{"compound": "La₃ScAlS₇", "space_group": "P6₃, no. 173", "method": "DFT (r2SCAN)", "remark": "the magnetic order is undecided", "largest atomic magnetic moment [μB]": 0.16, "magnetization [T]": 0.02, "modulus of the electron spin polarization P(EF) [%]": 44}
{"compound": "SrLaMoTcO₆", "space_group": "P2₁, no. 4", "method": "r²SCAN+U", "largest atomic magnetic moment [μB]": 1.56, "magnetization [T]": 0.00, "energy advantage of parallel spin alignment over the best alternative arrangement [meV per magnetic atom]": -187}